DFT results

cubic TiS2 in Fd-3m / MACE-MPA-0 (machine-learned potential) / formation energy per atom: -1.3 eV per atom [lab value: TiS2 (P-3m1): formation enthalpy = -400.8 kJ/mol (298.15 K)]
Sr$_2$HfSnS$_6$ (strontium hafnium tin sulfide) in P4mm, #99 / LDA (remark: doubtful: it includes the strain energy of another functional's geometry) / formation energy per atom: -1.5 eV per atom
Zr$_2$Zn$_3$Al$_3$ intermetallic in Pmmm, #47 / r2SCAN / formation energy per atom: -0.5 eV per atom
Hf$_4$GaS$_8$ (hafnium gallium sulfide) in F$\bar{4}$3m, #216 / optB86b-vdW (remark: doubtful: it includes the strain energy of another functional's geometry) / formation energy per atom: -1.6 eV per atom
CuAlSeS in P$\bar{4}$, #81 / PET-MAD-S 1.6 (machine-learned potential) / formation energy per atom: -0.9 eV per atom
CuTa$_4$W$_5$ intermetallic in P4/mmm, #123 / r2SCAN / formation energy per atom: 0.1 eV per atom
AgAuSn$_8$ intermetallic in C222, #21 / MS2 (remark: doubtful: it includes the strain energy of another functional's geometry) / formation energy per atom: -0.1 eV per atom
ReSSe in Cm, #8 / rev-vdW-DF2 / formation energy per atom: -0.3 eV per atom
BaRhRuSn2 in P4/nmm / LDA (remark: doubtful: it includes the strain energy of another functional's geometry) / formation energy per atom: -0.3 eV per atom
IrNi$_6$Au intermetallic in P4/mmm, #123 / r2SCAN (remark: doubtful: it includes the strain energy of another functional's geometry) / formation energy per atom: 0.0 eV per atom
Mn$_2$SSe in I4$_1$/amd, #141 / PBEsol (remark: not the ground state) / formation energy per atom: -0.3 eV per atom
CuInSnSe$_4$ (copper indium tin selenide) in Imma, #74 / MACE-MPA-0 (machine-learned potential) / formation energy per atom: -0.4 eV per atom